compound, symmetry, system, functional, remark, electron affinity (EA) [eV], experiment
(010) Cd₂MgSSe₂ surface, No. 36, 3.6 Å film, HSE, -, 3.20, -
PdP₂S₆, No. 5, "two-dimensional (2D) nanosheet, 1 layer", v2-sregTM, -, 5.36, -
(101̄0) Cd₃S₂Se surface, No. 186, 3.6 Å film, GGA-PBEsol, -, 3.80, -
(112̄0) MnSrTeO₆ surface, No. 149, 10.2 Å film, HSE, -, 4.38, -
CuI, No. 164, "two-dimensional (2D) nanosheet, 2 layers", v2-sregTM, -, 2.81, CuI (F-43m): electron affinity 2.1 eV
(100) CdCs₂GeTe₄ surface, No. 121, 13.5 Å film, HISS+SOC, -, 3.73, -
Mo₂Se₃Te, No. 12, "two-dimensional (2D) nanosheet, 2 layers", r²SCAN, -, 3.67, -
(010) ZnMgTe₂ surface, No. 33, 17.7 Å film, GGA-PBEsol, -, 3.41, -
(010) Cd₄SSe₃ surface, No. 12, 3.9 Å film, HSE, -, 4.00, -
Al2O3, P21/c, "(001) surface, 7.5 Å film", HSE12s, -, 3.58, Al2O3 (phase not stated): electron affinity 1.92 eV
W₂S₃Te, -, "Se_S defect (site 2 of 3) in a sheet, 16.7% Se", GGA-PBEsol, doubtful, 4.29, -
AlYO₃, -, "(010)-oriented slab, about 11 Å thick (on the ordered crystal's own axes), with Se for the outermost O", GGA-PBEsol, -, 4.55, -
(010) TaSrF₇ surface, No. 11, 14.4 Å film, MS-PBEl, -, 3.58, -
InAt₃, No. 12, "two-dimensional (2D) nanosheet, 1 layer", rVV10, -, 4.80, -
Zr₄S₅SeTe₂, No. 6, "two-dimensional (2D) nanosheet, 1 layer", mBEEF, -, 5.22, -
(001) AlP surface, No. 136, 7.8 Å film, HISS, -, 3.42, -
(001) RuTl₂Cl₂Br₄ surface, No. 12, 11.7 Å film, r²SCAN, -, 5.73, -
Sn₃Ge₂S₅Se₅, No. 8, "two-dimensional (2D) nanosheet, 1 layer", r2SCAN+D3(BJ), doubtful, 5.43, -
(100) SrPSe₃ surface, No. 14, 11.5 Å film, r²SCAN, -, 3.18, -
BeGeSb2, I-42d, "(110) surface, 8.2 Å film", MS-B86bl, -, 4.55, -
(112̄0) GaYSe₂ surface, No. 166, 10.1 Å film, HSE, -, 3.12, -
GaInSe₂, No. 51, "two-dimensional (2D) nanosheet, 2 layers", r2SCAN+D4, -, 4.15, -
(010) AlCdCuTe₃ surface, No. 8, 8.7 Å film, r²SCAN, -, 3.55, -
(112̄0) InCu₂LaO₄ surface, No. 164, 7.2 Å film, r2SCAN+rVV10, -, 3.16, -